Relaxed structures from a DFT study of Zn on Hf's site near the interface of amorphous HfO2 on amorphous InGaZnO4

They can include metastable forms and reference structures, such as a clean host or a free molecule. Learned potentials proposed many of the starting structures, and made any amorphous part.

A periodic cell (Ga20Hf39In20O160Zn21, charge +3, net moment 1 μB), relaxed in r2SCAN:
260
Lattice="11 0 0 0 11 0 0 0 26.3517" pbc="T T T"
O 7.895 1.054 0.055
O 6.011 8.44 0.129
In 1.758 9.397 0.204
O 4.358 5.709 0.481
O 5.317 0.197 0.559
Ga 0.914 4.32 0.699
O 3.42 8.235 0.758
In 9.564 2.165 0.924
O 10.417 5.61 0.893
Zn 5.279 2.172 1.103
O 0.255 7.989 1.076
O 7.658 9.765 1.531
O 7.218 5.5 1.737
Zn 7.035 7.613 1.691
In 4.828 9.579 1.833
O 0.768 10.31 1.849
In 9.738 9.582 1.874
In 1.897 1.074 1.96
O 0.759 2.861 1.986
O 1.877 5.362 1.968
Zn 7.285 0.612 2.066
O 3.693 2.175 2.248
Ga 9.039 5.533 2.268
O 8.858 7.495 2.33
O 6.699 2.474 2.391
In 3.633 6.624 2.356
Ga 0.656 6.765 2.421
O 9.278 0.832 2.635
O 9.246 3.672 2.654
O 5.389 7.781 2.82
O 3.209 10.451 2.848
Zn 2.975 3.793 2.932
Zn 6.252 4.27 2.952
O 1.948 7.814 3.177
O 5.863 10.879 3.386
O 4.538 4.892 3.486
O 10.485 5.939 3.639
Ga 1.588 9.613 3.588
Zn 4.236 0.93 3.753
In 0.13 3.864 3.804
Zn 8.175 2.491 3.899
O 10.391 9.318 3.944
O 1.233 0.654 4.103
In 9.173 7.624 4.54
In 10.201 0.402 4.604
O 2.017 4.031 4.609
O 7.686 6.016 4.559
In 5.83 7.235 4.803
Ga 6.852 10.409 4.84
O 3.703 6.844 4.929
O 7.34 8.692 4.984
O 6.781 3.3 5.075
O 8.171 0.719 5.226
O 10.193 2.662 5.2
O 3.746 1.738 5.418
O 2.076 9.463 5.444
In 3.672 4.831 5.582
Ga 7.274 4.847 5.923
In 2.019 0.645 6.101
Zn 5.43 2.194 6.075
Ga 3 8.026 6.109
O 5.986 0.095 6.343
O 5.642 5.634 6.344
O 9.926 7.539 6.503
O 10.959 10.761 6.504
O 4.763 8.481 6.723
Zn 0.402 8.818 6.776
Ga 10.623 3.078 6.95
Ga 7.73 0.995 7.084
O 0.075 4.784 7.445
O 8.339 4.907 7.426
O 1.841 7.445 7.397
Ga 4.865 10.159 7.468
O 0.986 1.943 7.617
O 3.297 4.508 7.611
Ga 9.765 6.114 7.606
O 6.435 2.244 7.741
O 3.141 10.754 7.724
O 9.171 2.186 7.765
Zn 5.521 6.972 7.763
Zn 1.745 5.624 8.088
O 8.437 10.617 8.084
In 10.388 0.41 8.438
O 7.188 7.264 8.687
O 0.577 9.546 8.839
In 7.794 3.47 8.936
O 5.714 10.427 9.083
Zn 2.004 2.281 9.175
In 7.595 9.171 9.247
Ga 2.348 10.013 9.249
Ga 4.19 4.533 9.3
O 4.515 6.445 9.321
Zn 5.492 1.435 9.421
O 10.241 6.685 9.354
O 3.93 2.659 9.579
O 6.085 4.469 10.035
O 3.608 8.9 9.984
O 2.387 5.409 10.125
Ga 10.888 8.343 10.077
O 2.149 0.468 10.309
O 7.136 1.947 10.301
O 10.089 0.964 10.402
O 8.958 3.977 10.631
In 6.341 6.582 10.561
Ga 3.129 7.146 10.552
O 9.266 9.054 10.61
Ga 9.608 5.697 10.796
Ga 4.957 9.843 10.925
O 1.354 2.771 10.96
O 1.38 7.913 11.089
O 6.479 8.752 11.078
O 5.055 0.666 11.331
In 8.322 0.653 11.363
Zn 0.628 0.594 11.559
In 3.354 1.861 11.592
O 8.174 6.455 11.647
Zn 6.789 3.377 11.718
Ga 1.692 4.431 11.654
O 10.973 5.206 11.922
O 4.536 6.831 11.95
O 3.5 3.953 12.133
In 9.851 3.234 12.467
In 8.593 8.458 12.567
O 0.222 9.937 12.555
O 4.351 9.627 12.727
O 7.919 2.171 12.891
Ga 4.464 5.254 12.894
Ga 1.015 8.322 12.964
O 8.045 10.504 13.02
O 10.764 1.548 13.188
O 6.193 4.564 13.162
O 2.637 1.014 13.338
O 1.992 6.679 13.439
O 10.368 7.474 13.39
Zn 5.515 8.274 13.353
O 1.16 3.91 13.598
Zn 7.754 5.828 13.753
O 7.194 7.662 13.856
O 9.354 4.6 14.009
Zn 10.238 10.723 13.952
Hf 0.196 5.712 14.141
Zn 3.247 10.312 14.149
Hf 1.401 2.114 14.467
Hf 7.399 0.968 14.61
O 4.237 5.494 14.729
O 1.853 8.869 14.691
O 5.627 2.244 15.037
Hf 2.979 7.108 15.229
O 4.685 8.249 15.166
Hf 5.666 4.22 15.377
O 8.938 10.875 15.389
O 0.638 0.307 15.512
O 8.392 2.352 15.731
O 7.314 5.232 15.736
O 6.069 10.831 15.713
O 1.618 5.66 15.818
O 2.848 2.588 15.86
O 0.056 2.778 15.931
O 10.167 6.002 15.93
O 3.339 10.713 16.056
Hf 9.172 4.246 16.207
Hf 4.5 1.251 16.497
Hf 9.967 1.141 16.58
Hf 5.83 9.011 16.679
Hf 1.264 9.73 16.685
O 7.499 8.026 16.91
O 2.384 7.86 17.086
O 10.791 8.244 17.125
O 5.352 4.216 17.308
Hf 0.571 6.385 17.44
Hf 1.742 3.322 17.487
O 10.864 4.314 17.656
O 5.029 7.363 17.755
O 10.457 10.584 17.827
O 5.816 1.439 18.041
O 8.291 4.587 17.986
Hf 6.761 6.077 18.073
Hf 9.021 8.733 18.127
O 9.312 1.963 18.32
O 3.453 2.249 18.284
O 2.235 10.222 18.324
O 2.099 5.126 18.534
O 5.101 9.86 18.477
O 7.95 10.384 18.561
O 1.01 1.943 18.666
Hf 3.503 8.472 18.834
Hf 5.202 3.204 19.112
O 8.099 7.144 19.171
Hf 9.813 3.764 19.319
O 10.573 6.086 19.333
Hf 9.636 0.399 19.646
O 5.838 5.253 19.65
Hf 6.279 0.244 19.715
Hf 2.54 0.814 19.669
O 1.673 7.737 19.653
O 9.963 8.861 19.977
O 6.802 2.462 20.151
O 4.529 1.221 20.447
Hf 1.381 5.721 20.359
O 4.306 7.495 20.492
O 0.491 0.115 20.599
O 8.634 4.747 20.59
O 3.004 9.884 20.576
O 4.091 3.846 20.739
O 0.446 3.978 20.703
O 9.643 2.179 20.797
O 8.05 0.125 20.915
Hf 9.241 6.686 20.907
Hf 0.795 9.065 20.997
O 2.273 1.908 21.403
Hf 4.707 5.661 21.525
O 5.88 9.961 21.494
Hf 7.537 3.453 21.726
O 0.168 7.009 21.74
O 7.817 7.79 21.83
Hf 0.37 2.193 21.866
Hf 4.237 8.909 21.94
O 2.576 5.923 21.955
Hf 4.106 2.46 22.291
O 6.513 5.133 22.283
Hf 7.879 9.743 22.397
O 2.126 8.626 22.553
O 9.972 9.526 22.574
O 6.111 2.312 22.872
O 8.963 5.679 22.897
O 5.024 7.339 23.05
O 4.169 4.298 23.198
O 8.652 2.876 23.304
O 0.54 0.775 23.433
Hf 1.545 6.925 23.434
O 0.372 3.371 23.491
Hf 7.241 6.698 23.551
O 3.833 10.015 23.857
O 8.357 0.072 24.031
O 3.198 1.977 24.069
O 7.185 8.724 24.114
Hf 9.707 4.389 24.336
Hf 10.333 10.391 24.373
O 0.099 6.009 24.59
O 5.936 0.287 24.746
Hf 7.243 2.025 24.655
O 2.963 6.308 24.703
O 5.879 5.803 24.911
O 0.608 8.659 24.852
O 3.578 9.226 24.889
Hf 1.194 1.987 24.989
Hf 4.021 4.349 25.186
Zn 4.109 0.74 25.32
O 8.462 6.36 25.3
Hf 4.568 7.292 25.503
O 8.213 3.616 25.629
O 5.491 2.977 25.694
Hf 7.276 10.001 25.8
O 10.754 0.765 25.893
O 10.757 3.325 25.918
Hf 10.178 7.276 25.86
O 9.276 9.222 25.878
O 2.295 3.636 25.954
O 2.355 0.534 26.206
Zn 7.055 5.028 26.254

A periodic cell (Ga20Hf39In20O160Zn21, charge +4), relaxed in r2SCAN:
260
Lattice="11 0 0 0 11 0 0 0 26.3517" pbc="T T T"
O 7.937 1.088 0.107
O 6.033 8.493 0.215
In 1.721 9.34 0.167
O 5.439 0.322 0.481
O 4.399 5.821 0.48
O 3.452 8.345 0.642
Ga 0.922 4.338 0.682
O 10.412 5.614 0.879
In 9.618 2.189 0.967
Zn 5.224 2.3 1.054
O 0.221 7.995 1.087
O 7.703 9.827 1.579
O 7.212 5.481 1.746
Zn 6.998 7.551 1.708
In 4.84 9.589 1.783
O 0.795 10.318 1.826
In 1.909 1.07 1.899
In 9.768 9.579 1.894
Zn 7.311 0.676 2.047
O 0.746 2.848 1.955
O 1.878 5.369 1.955
O 3.668 2.195 2.194
Ga 9.044 5.539 2.244
In 3.67 6.635 2.289
O 8.824 7.499 2.311
O 6.667 2.476 2.396
Ga 0.683 6.785 2.429
O 9.288 0.858 2.664
O 9.249 3.688 2.663
O 5.375 7.812 2.835
O 3.252 10.5 2.784
Zn 2.985 3.813 2.925
Zn 6.292 4.273 3.033
O 2.011 7.853 3.091
O 5.882 10.917 3.307
O 4.547 4.889 3.485
O 10.489 5.965 3.62
Ga 1.652 9.642 3.565
Zn 4.256 0.975 3.715
In 0.134 3.874 3.796
O 10.398 9.301 3.937
Zn 8.229 2.492 3.951
O 1.255 0.643 4.077
In 9.155 7.626 4.542
In 10.225 0.382 4.614
O 2.013 4.029 4.591
O 7.668 6.023 4.555
In 5.803 7.253 4.82
Ga 6.851 10.426 4.795
O 3.679 6.837 4.925
O 7.327 8.708 4.943
O 6.787 3.317 5.061
O 8.179 0.714 5.217
O 10.19 2.661 5.184
O 3.757 1.765 5.38
O 2.138 9.483 5.402
In 3.663 4.835 5.581
Ga 7.269 4.865 5.934
In 2.045 0.642 6.088
Zn 5.434 2.191 6.077
Ga 3.002 8.03 6.106
O 5.974 0.094 6.299
O 5.636 5.641 6.347
O 9.911 7.534 6.5
O 10.989 10.742 6.497
O 4.775 8.469 6.71
Zn 0.389 8.805 6.799
Ga 10.623 3.077 6.943
Ga 7.734 0.969 7.083
O 0.071 4.786 7.436
O 8.337 4.903 7.429
O 1.827 7.457 7.38
Ga 4.884 10.149 7.457
O 0.991 1.941 7.593
O 3.285 4.524 7.603
Ga 9.76 6.114 7.614
O 6.437 2.221 7.738
O 3.157 10.748 7.713
O 9.174 2.176 7.75
Zn 5.528 6.973 7.778
Zn 1.736 5.636 8.095
O 8.456 10.591 8.063
In 10.398 0.404 8.434
O 7.194 7.264 8.704
O 0.578 9.54 8.839
In 7.806 3.46 8.939
O 5.744 10.405 9.061
Zn 2.003 2.289 9.156
Ga 2.355 10.014 9.242
Ga 4.186 4.535 9.295
O 4.517 6.441 9.325
In 7.592 9.175 9.265
Zn 5.503 1.427 9.43
O 10.243 6.689 9.357
O 3.924 2.667 9.55
O 6.092 4.459 10.031
O 3.615 8.903 9.977
O 2.38 5.422 10.119
Ga 10.89 8.348 10.091
O 2.126 0.472 10.29
O 7.165 1.939 10.293
O 10.096 0.96 10.396
O 8.962 3.983 10.635
In 6.344 6.57 10.569
Ga 3.134 7.152 10.56
O 9.265 9.06 10.622
Ga 9.61 5.703 10.803
O 1.359 2.777 10.944
Ga 4.934 9.854 10.963
O 1.384 7.918 11.099
O 6.461 8.751 11.111
O 5.027 0.685 11.25
In 8.34 0.65 11.377
Zn 0.629 0.595 11.562
In 3.349 1.863 11.575
Ga 1.691 4.437 11.648
Zn 6.789 3.367 11.715
O 8.176 6.462 11.659
O 10.975 5.212 11.927
O 4.545 6.813 11.95
O 3.5 3.954 12.116
In 9.853 3.243 12.476
In 8.605 8.461 12.584
O 0.231 9.941 12.567
O 4.315 9.573 12.738
O 7.923 2.172 12.897
Ga 4.463 5.239 12.902
Ga 1.028 8.325 12.976
O 8.057 10.504 13.036
O 10.77 1.549 13.182
O 6.197 4.559 13.161
O 2.639 1.011 13.327
Zn 5.51 8.263 13.326
O 10.374 7.481 13.399
O 1.994 6.678 13.453
O 1.165 3.909 13.592
Zn 7.752 5.82 13.745
O 7.184 7.66 13.864
O 9.361 4.607 14.016
Zn 10.258 10.724 13.974
Zn 3.258 10.317 14.143
Hf 0.206 5.713 14.15
Hf 1.412 2.116 14.464
Hf 7.417 0.978 14.628
O 4.238 5.485 14.734
O 1.86 8.864 14.707
O 5.643 2.255 15.056
Hf 2.984 7.105 15.246
O 4.713 8.218 15.167
Hf 5.674 4.23 15.394
O 8.957 10.888 15.408
O 0.653 0.312 15.523
O 8.414 2.362 15.744
O 7.326 5.241 15.726
O 6.077 10.838 15.718
O 2.863 2.592 15.847
O 1.632 5.644 15.838
O 0.077 2.793 15.932
O 10.185 6.012 15.939
O 3.353 10.706 16.054
Hf 9.176 4.266 16.212
Hf 4.499 1.258 16.496
Hf 9.99 1.155 16.601
Hf 5.823 9.02 16.677
Hf 1.286 9.72 16.688
O 7.5 8.046 16.907
O 2.401 7.853 17.1
O 10.8 8.252 17.134
O 5.374 4.262 17.33
Hf 1.746 3.338 17.473
Hf 0.593 6.4 17.456
O 10.86 4.317 17.67
O 5.043 7.386 17.791
O 10.446 10.588 17.846
O 5.827 1.462 18.035
O 8.283 4.602 17.992
Hf 6.749 6.09 18.093
Hf 9.029 8.749 18.121
O 9.311 1.972 18.338
O 3.461 2.276 18.267
O 2.231 10.226 18.333
O 5.105 9.882 18.47
O 1.018 1.937 18.631
O 2.098 5.12 18.559
O 7.946 10.397 18.564
Hf 3.528 8.476 18.927
Hf 5.198 3.226 19.134
O 8.095 7.168 19.176
Hf 9.786 3.781 19.327
O 10.56 6.081 19.34
O 1.646 7.718 19.618
Hf 6.279 0.23 19.684
Hf 9.613 0.406 19.661
Hf 2.527 0.822 19.652
O 5.808 5.303 19.673
O 9.951 8.872 19.986
O 6.789 2.475 20.186
O 4.527 1.22 20.363
Hf 1.364 5.714 20.374
O 0.463 0.138 20.607
O 8.605 4.764 20.601
O 4.239 7.556 20.589
O 2.951 9.876 20.581
O 0.426 3.974 20.707
O 9.613 2.194 20.82
O 4.148 3.807 20.791
O 8.023 0.129 20.932
Hf 9.228 6.711 20.899
Hf 0.824 9.072 20.931
O 2.268 1.919 21.38
O 5.872 9.908 21.417
Hf 4.677 5.698 21.534
O 0.152 7.027 21.735
Hf 0.369 2.19 21.848
Hf 7.54 3.448 21.761
O 7.815 7.817 21.859
O 2.549 5.91 21.986
Hf 4.127 9.087 22.198
Hf 4.147 2.312 22.29
O 6.483 5.118 22.317
Hf 7.802 9.768 22.424
O 2.028 8.678 22.556
O 9.857 9.575 22.626
O 4.308 0.171 22.774
O 8.948 5.671 22.893
O 6.154 2.311 22.965
O 5.047 7.329 23.007
O 4.134 4.206 23.266
O 0.505 0.771 23.443
O 8.65 2.872 23.358
Hf 1.519 6.952 23.428
O 0.359 3.358 23.494
Hf 7.216 6.698 23.533
O 8.211 0.086 24.113
O 3.127 1.933 24.096
O 7.067 8.745 24.158
Hf 9.687 4.404 24.339
O 3.87 9.248 24.388
Hf 10.301 10.4 24.371
Zn 3.651 0.15 24.562
O 0.099 6.012 24.591
Hf 7.218 2.11 24.739
O 2.968 6.4 24.721
O 0.55 8.666 24.835
O 5.846 5.916 24.903
Hf 1.145 2.025 24.973
Hf 4.012 4.503 25.223
O 8.444 6.388 25.289
Hf 4.576 7.545 25.315
O 5.658 0.324 25.362
O 8.204 3.678 25.646
O 5.562 3.182 25.742
Hf 7.331 9.984 25.837
O 10.76 0.799 25.928
O 10.746 3.356 25.917
O 2.305 3.647 25.939
Hf 10.154 7.26 25.856
O 9.273 9.229 25.895
O 2.357 0.362 26.028
Zn 6.913 5.017 26.264

A periodic cell (Ga20Hf39In20O160Zn21, charge +4), relaxed in r2SCAN:
260
Lattice="11 0 0 0 11 0 0 0 26.3517" pbc="T T T"
O 7.865 1.008 0.079
O 6.025 8.392 0.122
In 1.778 9.356 0.162
O 5.307 0.114 0.549
O 4.37 5.678 0.49
Ga 0.932 4.306 0.701
O 3.429 8.197 0.796
In 9.527 2.186 0.891
O 10.415 5.586 0.877
Zn 5.257 2.106 1.067
O 0.26 7.975 1.063
Zn 7.015 7.554 1.65
O 7.597 9.773 1.569
O 7.203 5.442 1.741
In 9.743 9.604 1.818
O 0.808 10.288 1.818
In 1.908 1.056 1.937
In 4.823 9.553 1.856
Zn 7.259 0.601 2.041
O 0.804 2.863 2.007
O 1.877 5.361 1.967
O 3.704 2.151 2.238
Ga 9.038 5.508 2.235
O 8.834 7.486 2.241
O 6.727 2.435 2.351
In 3.648 6.588 2.371
Ga 0.665 6.763 2.409
O 9.258 0.797 2.593
O 9.252 3.65 2.643
O 5.407 7.756 2.82
Zn 2.955 3.758 2.928
O 3.225 10.441 2.879
Zn 6.255 4.218 2.993
O 1.951 7.804 3.181
O 5.888 10.909 3.384
O 4.531 4.841 3.486
O 10.457 5.949 3.604
Ga 1.601 9.607 3.577
Zn 4.236 0.926 3.758
In 0.129 3.869 3.8
Zn 8.219 2.483 3.934
O 10.365 9.306 3.888
O 1.222 0.635 4.087
O 7.686 6.022 4.544
In 9.17 7.621 4.516
In 10.198 0.372 4.592
O 2.008 4.037 4.608
In 5.835 7.248 4.816
Ga 6.863 10.415 4.845
O 3.709 6.834 4.903
O 6.765 3.317 5.027
O 7.351 8.7 4.966
O 8.177 0.729 5.221
O 10.172 2.661 5.181
O 3.739 1.746 5.411
O 2.071 9.452 5.435
In 3.671 4.825 5.579
Ga 7.274 4.854 5.91
In 2.017 0.629 6.094
Zn 5.423 2.189 6.079
Ga 3.001 8.014 6.09
O 5.986 0.095 6.338
O 5.645 5.637 6.337
O 9.93 7.528 6.478
O 10.955 10.746 6.489
O 4.769 8.471 6.7
Zn 0.404 8.803 6.779
Ga 10.618 3.07 6.938
Ga 7.731 0.986 7.094
O 0.072 4.776 7.434
O 8.339 4.904 7.41
O 1.845 7.433 7.379
Ga 4.872 10.144 7.469
O 0.981 1.933 7.6
O 3.297 4.515 7.601
Ga 9.768 6.112 7.594
O 6.433 2.246 7.732
O 3.146 10.742 7.715
O 9.169 2.182 7.757
Zn 5.523 6.97 7.767
Zn 1.74 5.619 8.087
O 8.444 10.602 8.074
In 10.392 0.401 8.432
O 7.184 7.268 8.699
O 0.58 9.537 8.826
In 7.801 3.476 8.932
O 5.731 10.408 9.074
Zn 2.001 2.284 9.159
Ga 2.35 10.012 9.246
Ga 4.187 4.536 9.295
O 4.514 6.444 9.319
O 10.236 6.687 9.344
In 7.587 9.177 9.262
Zn 5.498 1.432 9.429
O 3.921 2.668 9.556
O 6.088 4.465 10.033
O 3.613 8.906 9.986
O 2.381 5.418 10.118
Ga 10.887 8.343 10.072
O 2.128 0.472 10.294
O 7.163 1.946 10.282
O 10.095 0.963 10.395
O 8.957 3.988 10.632
In 6.338 6.579 10.566
Ga 3.13 7.153 10.553
O 9.267 9.059 10.613
Ga 9.607 5.707 10.795
O 1.355 2.775 10.949
Ga 4.936 9.861 10.965
O 1.377 7.92 11.088
O 6.465 8.756 11.112
O 5.033 0.693 11.262
In 8.333 0.657 11.366
Zn 0.628 0.611 11.562
In 3.35 1.866 11.581
Ga 1.688 4.437 11.646
Zn 6.786 3.374 11.708
O 8.174 6.465 11.653
O 10.972 5.216 11.922
O 4.542 6.821 11.945
O 3.496 3.957 12.121
In 9.846 3.248 12.471
In 8.598 8.466 12.571
O 0.238 9.955 12.566
O 4.327 9.591 12.747
O 7.915 2.177 12.889
Ga 4.46 5.248 12.896
Ga 1.026 8.335 12.967
O 8.057 10.51 13.026
O 10.765 1.558 13.186
O 6.194 4.566 13.159
O 2.635 1.023 13.335
Zn 5.511 8.272 13.335
O 1.995 6.695 13.444
O 10.371 7.491 13.39
O 1.162 3.92 13.596
Zn 7.751 5.827 13.743
O 7.185 7.666 13.863
O 9.357 4.613 14.012
Zn 10.249 10.73 13.965
Hf 0.203 5.726 14.142
Zn 3.252 10.325 14.147
Hf 1.407 2.128 14.469
Hf 7.406 0.982 14.617
O 4.235 5.497 14.728
O 1.854 8.875 14.709
O 5.633 2.256 15.047
Hf 2.982 7.12 15.237
O 4.716 8.231 15.177
Hf 5.67 4.233 15.379
O 8.945 10.889 15.398
O 0.644 0.32 15.522
O 8.4 2.366 15.734
O 7.319 5.245 15.732
O 6.073 10.846 15.721
O 1.626 5.671 15.824
O 2.853 2.596 15.864
O 0.062 2.793 15.934
O 10.176 6.017 15.93
O 3.349 10.714 16.061
Hf 9.176 4.264 16.206
Hf 4.501 1.263 16.502
Hf 9.973 1.156 16.589
Hf 5.831 9.034 16.688
Hf 1.277 9.74 16.691
O 7.501 8.049 16.911
O 2.395 7.873 17.102
O 10.798 8.263 17.132
O 5.357 4.242 17.312
Hf 0.579 6.404 17.444
Hf 1.748 3.34 17.491
O 10.868 4.33 17.658
O 5.03 7.397 17.779
O 10.453 10.601 17.846
O 5.814 1.455 18.05
O 8.294 4.611 17.987
Hf 6.771 6.094 18.078
Hf 9.029 8.757 18.131
O 9.317 1.988 18.327
O 3.455 2.265 18.29
O 2.241 10.242 18.338
O 2.099 5.142 18.543
O 5.104 9.884 18.494
O 7.949 10.404 18.574
O 1.014 1.965 18.676
Hf 3.501 8.501 18.872
Hf 5.202 3.231 19.114
O 8.1 7.168 19.17
Hf 9.818 3.791 19.324
O 10.578 6.098 19.334
Hf 6.274 0.261 19.729
Hf 9.622 0.428 19.655
Hf 2.535 0.835 19.679
O 5.833 5.285 19.652
O 1.672 7.756 19.668
O 9.958 8.852 19.99
O 6.802 2.493 20.152
Hf 1.378 5.734 20.371
O 4.529 1.242 20.457
O 4.301 7.542 20.541
O 0.474 0.138 20.61
O 8.634 4.787 20.582
O 2.998 9.912 20.603
O 4.09 3.87 20.737
O 0.447 3.988 20.713
O 9.626 2.212 20.809
O 8.04 0.144 20.93
Hf 9.241 6.727 20.908
Hf 0.791 9.081 21.008
O 2.272 1.918 21.425
Hf 4.698 5.692 21.529
O 5.863 9.982 21.509
Hf 7.55 3.489 21.72
O 0.165 7.016 21.754
O 7.808 7.808 21.842
Hf 0.363 2.203 21.872
O 2.573 5.938 21.967
Hf 4.212 8.957 22.017
Hf 4.117 2.47 22.278
O 6.508 5.164 22.279
Hf 7.845 9.761 22.41
O 2.098 8.635 22.558
O 9.949 9.543 22.586
O 6.123 2.379 22.858
O 8.958 5.679 22.904
O 5.01 7.349 23.09
O 4.165 4.301 23.191
O 8.645 2.904 23.315
O 0.534 0.772 23.445
O 0.386 3.369 23.503
Hf 1.545 6.931 23.452
Hf 7.236 6.695 23.562
O 8.374 0.096 24.047
O 3.857 9.962 23.975
O 3.27 1.974 24.103
O 7.203 8.724 24.128
Hf 9.716 4.383 24.359
Hf 10.329 10.386 24.382
O 5.989 0.298 24.576
Hf 7.224 2.009 24.617
O 0.082 6.016 24.593
O 2.946 6.237 24.724
O 0.546 8.645 24.85
O 5.875 5.776 24.909
O 3.408 9.041 24.886
Hf 1.227 1.974 24.987
Hf 4.021 4.319 25.178
Zn 4.19 0.591 25.253
O 8.447 6.311 25.313
Hf 4.548 7.266 25.5
O 5.548 2.997 25.712
O 8.264 3.553 25.69
Hf 7.198 10.017 25.774
O 10.799 0.758 25.928
O 10.79 3.305 25.919
Hf 10.143 7.269 25.87
O 9.242 9.245 25.931
O 2.314 3.6 25.975
O 2.414 0.501 26.159
Zn 7.006 4.928 26.251
